Computed values

HfZrO4 (Pc), Al on Hf's site next to Sc on Hf's site, polar orthorhombic phase, Hf and Zr in alternate (001) planes, charge -1, spin 1/2, about C1 symmetry, nucleus: Sc with 7 O at 2.04 to 2.58 Å, part of the defect, 2.58 Å from the atom with the most spin | DD-PBE0 on HSE06 geometries (remark: this charge is never the stable one) | Voronoi atomic spin population ρ: -0.002 electrons
hexagonal gallium nitride, complex of F at an interstitial site and a Fe dopant on a Ga site, charge -1, spin 5/2, about Cs symmetry, nucleus: F with 1 Fe at 1.95 Å and 2 Ga at 1.99 Å, part of the defect, 1.95 Å from the atom with the most spin | PBEsol on HSE06 geometries | Voronoi atomic spin population ρ: 0.082 electrons